DFT results

Mn substituting for Al at the coincidence interface of NiAl(110) with two sheets of graphene (most stable site, one solute atom per 1.04 nm², matched at 9:20 surface cells, rotated by 30°, graphene strained by 0.8% and -1.2%) was studied in r2SCAN+rVV10 (remark: an idealized interface, with no sites tried inside the graphene), where its shortest Mn-Ni distance from the solute equals 2.42 Å, its shortest Mn-Al distance from the solute equals 2.85 Å, its Bader charge of the Mn solute equals 0.60 e, its Hirshfeld magnetic moment of the Mn solute equals 3.54 μB and its Voronoi volume of the Mn solute equals 11.7 Å³.